Computed values

## Eu2Au6Al3 intermetallic (#167)
PBE+U results
V/N: 20.9 A^3/atom

## indium scandium yttrium nitride InScY4N6 (#187)
MACE-MPA-0 (machine-learned potential) results
formation enthalpy: -1.35 eV atom⁻¹

## Tl2Y2S3O (Pm), +2% biaxial strain in the (001) plane
r²SCAN+rVV10 results
effective mass of electrons: 0.65 m₀

## titanium bismuth aluminum oxide TiBiAl2O6 (#155)
MACE-MPA-0 (machine-learned potential) results
remark: without LO-TO splitting
highest phonon wavenumber at q = 0 (without LO–TO splitting): 748 1/cm